Simulation summary

DFT-PBEsol predicts that a two-dimensional structure of BSe has an electron affinity of 3.06 eV. r2SCAN+rVV10 predicts that the (11-20) trigonal Y2CN2O2 surface [P-3m1] (3.7 Å thick) has an electron affinity of 1.49 eV. OFR2 predicts that the (001) monoclinic TiSnS4 surface [P2_1/c] (12.2 Å thick) has an electron affinity of 5.15 eV. DFT-PBEsol predicts that the (100) zircon-type TbVO4 surface (10.7 Å thick) has an electron affinity of 4.97 eV. HSEsol gives the (11-20) trigonal Hg2Zn2SeTe3 surface [P3m1] (8.7 Å thick) an electron affinity of 4.01 eV. DFT (LDA) gives a two-dimensional structure of monoclinic Bi5SbSe2Te7 [Cm] (1 layer thick) an electron affinity of 4.57 eV. DFT-PBEsol gives a Se_O center in a sheet of Ge2O3 (1 out of 18) (remark: doubtful) an electron affinity of 2.68 eV. HSE12 predicts that the (001) cubic FeSeS surface [P2_13] (8.3 Å thick) has an electron affinity of 3.15 eV. vdW-DF-cx gives a two-dimensional structure of trigonal PbClI [P3m1] (layer count 2) (remark: doubtful) an electron affinity of 3.52 eV. DFT-PBEsol predicts that the (010) monoclinic Rb2In2As2O surface [C2/m] (4.3 Å thick) has an electron affinity of 2.07 eV. HISS predicts that a two-dimensional structure of Hf3TiS5Se3 has an electron affinity of 5.17 eV. DFT-PBEsol predicts that the (101) surface of SrGaAlSe4 [P4/nbm] (9.6 Å film) has an electron affinity of 3.79 eV. DFT-PBEsol predicts that the (100) orthorhombic CdHg2STe2 surface [Imm2] (6.7 Å thick) has an electron affinity of 4.44 eV. DFT-r2SCAN predicts that the (010) orthorhombic BaCoO3 surface [Cmcm] (9.6 Å thick) has an electron affinity of 3.27 eV. DFT-r2SCAN predicts that the (100) orthorhombic Mg3S2Se surface [Immm] (7.4 Å thick) has an electron affinity of 3.18 eV. HISS predicts that the (11-20) hexagonal LiBeAs surface [P6_3mc] (3.8 Å thick) has an electron affinity of 2.40 eV.